Within r2SCAN on r2SCAN+rVV10 geometries, intact adsorbed TaCl5 on pristine ruthenium (0001) substrate (at a coverage of 0.99/nm²) is found to have a work function with the adsorbate of 5.42 eV. Within r2SCAN on r2SCAN+rVV10 geometries, intact adsorbed GaMe3 on bare TiN(100) (coverage 0.86 per nm²) is found to have a work function with the adsorbate of 2.94 eV. Within r2SCAN on r2SCAN+rVV10 geometries, reacted SiMe3Cl (split into C3H9Si (on O) and Cl (on Ir)) on p(2×2)-O/Ir(111) (0.25 ML, fcc hollow) (at a coverage of 0.98/nm²) (remark: other products may be lower) is found to have a work function with the adsorbate of 5.15 eV. Adsorbed atomic N on pristine molybdenum (110) substrate (at a coverage of 0.89/nm²) was studied in r2SCAN on r2SCAN+rVV10 geometries, where its work function with the adsorbate equals 4.69 eV. Within r2SCAN on r2SCAN+rVV10 geometries, intact adsorbed SiH3Cl on clean RuAl(110) (at a coverage of 1.00/nm²) (remark: at best metastable, as a reacted form is lower) is found to have a work function with the adsorbate of 4.13 eV. Intact adsorbed CoCp(CO)2 on clean Si-Co-Si trilayer-terminated CoSi₂(111) (at a coverage of 0.91/nm²) was studied in r2SCAN on r2SCAN+rVV10 geometries (remark: partly dissociated, with a bond stretched by over 18%), where its work function with the adsorbate equals 4.17 eV. Intact adsorbed InMe3 on clean C54-TiSi₂(001) (at a coverage of 0.64/nm²) was studied in r2SCAN on r2SCAN+rVV10 geometries (remark: the thin slab distorts; the surface is metastable, as it has a lower form; at best metastable, as a reacted form is lower), where its work function with the adsorbate equals 3.90 eV. Within r2SCAN on r2SCAN+rVV10 geometries, intact adsorbed aniline on pristine tungsten (110) substrate (at a coverage of 0.88/nm²) is found to have a work function with the adsorbate of 3.64 eV.